First-principles data

With BEEF-vdW, we obtain for RuAgCu2(11-20) (space group P3m1, No. 156) (5.3 Å slab) a work function of 4.53 eV.

Calculations on the (110) surface of Cs2NaTiF6 (space group Fm-3m) (6.2 Å film) with LDA yield a net magnetic moment of 0.10 μB/atom.

Calculations on a neutral vacant Cd site (VCd) in CsNiCl3-type CsCdBr3 (30-atom supercell, referenced to the pure elements) with r2SCAN+D3(BJ) (remark: doubtful: it includes the strain energy of another functional's geometry) yield a formation energy of 4.95 eV.

With MACE-MPA-0 (machine-learned potential), we obtain for WSnS3Se (space group Imm2, No. 44) a formation energy of -0.45 eV/atom.

With HSE06, we obtain for the (110) surface of TaRuCoZn (space group F-43m) (16.9 Å film) a calculated band gap of 0.00 eV.

With r2SCAN, we obtain for As replacing P (AsP) in LaIrCoP2 (space group I-4m2, No. 119) (dopant: As, 10%) a density of states within about 0.4 eV of the Fermi level of 0.598 states/eV per atom.

Calculations on Pd5Ni7 (space group C2/m) with r2SCAN yield a volume of 12.6 Å³/atom.

Calculations on PbF3(001) (space group Fm-3m, No. 225) (9.0 Å slab) with PET-MAD-S 1.6 (machine-learned potential) yield a surface energy of 0.18 J/m2.

With PET-OMAD-S (machine-learned potential), we obtain for a free-standing 2D crystal of ordered SnSe0.75S1.25 (remark: doubtful: the cell and its end members may not have kept one structure) an energy of mixing from SnS2 and SnSe2 as such sheets of 5.671 meV/atom.

Calculations on Ti3Mo(110) (space group Imma, No. 74) (6.8 Å slab) with PET-OMAD-S (machine-learned potential) yield a surface energy of 1.91 J/m2.

With LDA, we obtain for a neutral vacant Au site (VAu) (next to 3 As) in ordered SrAuP0.5As0.5 (space group P-6m2, No. 187) (24-atom supercell, referenced to the pure elements) (remark: doubtful: it includes the strain energy of another functional's geometry) a formation energy of 0.79 eV.

With r2SCAN, we obtain for Ru substituting for Mo in Ti4MoC4N (space group R-3m) (1 in 4) a lattice constant a of 3.043 Å, a lattice constant c of 37.45 Å, a mean distance from the doped site to its 6 nearest neighbours of 2.177 Å and a change in volume per atom of -0.096 %.

With r2SCAN+SOC, we obtain for Ca2Mg3La(101) (space group P4/mmm, No. 123) (11.1 Å slab) a surface energy of 0.79 J/m2.

Calculations on TiTaAlN(11-20) (space group P-6m2, No. 187) (4.5 Å slab) with PBEsol yield a work function of 3.73 eV.

Calculations on Sc4GaC2Sb(11-20) (space group P-6m2, No. 187) (6.6 Å slab) with vdW-DF3-opt2 (remark: doubtful: it includes the strain energy of another functional's geometry) yield a surface energy of 1.49 J/m2.

With HSE06, we obtain for Ga replacing Zn (GaZn) in ZnSeO3 (space group Pnma, No. 62) (1 in every 8 substituted) (remark: doubtful: a missing or small moment may come from starting with too little spin, or none) a calculated widest gap near the Fermi level of 3.503 eV and a calculated gap between filled and empty levels of 0.000 eV.

Calculations on Er replacing Gd (ErGd) in hexagonal Gd2O3 (1 in every 12 substituted) with PBEsol yield a net spin moment of the cell of 80 μB and a largest spin moment on one atom of 6.759 μB.

Calculations on a neutral vacant Ti site (VTi) in TiIrSi (space group P31m, No. 157) (27-atom host supercell) with PBEsol (remark: doubtful: the average over energy may be far from the value at the Fermi level itself, and can even change the other way) yield a density of states within about 0.4 eV of the Fermi level of 0.571 states/eV per atom.

Calculations on CaRuRhC2 (space group I-4m2, No. 119) with LDA yield a density of states within about 0.4 eV of the Fermi level of 0.351 states/eV per atom.

With r2SCAN, we obtain for chalcopyrite AgAlS2 (space group I-42d, No. 122) a bulk modulus of 71 GPa.

With LDA, we obtain for PbMn2Cl6(11-20) (space group P-31m, No. 162) (9.7 Å slab) an ionization energy of 6.21 eV.

Calculations on Li substituting for Mg (site 2 of 3) in Mg3Cd3SSe5 (space group Cm) (1 in 9) with HSE06 yield a calculated widest gap near the Fermi level of 2.487 eV and a calculated gap between filled and empty levels of 0.000 eV.

With HSE06, we obtain for a neutral vacant O site (VO) (site 2 of 5) in Sn3GeO5 (space group P2_1, No. 4) (36-atom supercell, referenced to the pure elements) a formation energy of 3.31 eV.

With HSE06, we obtain for cotunnite HfO2(010) (6.6 Å slab) a mean distance to the nearest neighbour of 2.084 Å, a distance between the film's outermost nuclei of 7.161 Å and a shortest distance between two atoms of 2.084 Å.

Calculations on Co replacing Nb (CoNb) in A15 Nb3Rh (1 in every 24 substituted) with PET-OMat-S (machine-learned potential) yield a substitution energy of 0.87 eV.

With PET-MAD-S 1.6 (machine-learned potential), we obtain for Zr2MoRh(110) (space group Fm-3m, No. 225) (9.2 Å slab) a surface energy of 2.36 J/m2.

With r2SCAN+D3(BJ), we obtain for Hf2TaSn2Se10 (space group C2/m, No. 12) a density of states within about 0.4 eV of the Fermi level of 0.172 states/eV per atom.

Calculations on a neutral Li vacancy in elpasolite-type K2LiFeF6 (space group Fm-3m) (40-atom cell) with LDA+U yield a net spin moment of the cell of 19 μB and a largest spin moment on one atom of 4.280 μB.

With PBEsol, we obtain for ScCu5Sn2 (space group P4/mmm, No. 123) a lattice constant a of 4.243 Å and a lattice constant c of 6.677 Å.

With r2SCAN, we obtain for a neutral Sb-on-In antisite (site 3 of 6) in In6Ga2As7Sb (space group Cm) (48-atom cell) a mean outward shift of the defect site's first shell of neighbours of 0.121 Å and a largest shift of a host atom of 0.188 Å.

With PET-OMAD-S (machine-learned potential), we obtain for Zn replacing Cd (ZnCd) (site 3 of 5) in MgCd5S4Te2 (space group Cm, No. 8) (1 in every 15 substituted) a substitution energy of -0.24 eV.

With HSE06, we obtain for Ti2Ge(101) (space group I4/mcm, No. 140) (3.9 Å slab) a calculated band gap of 0.00 eV.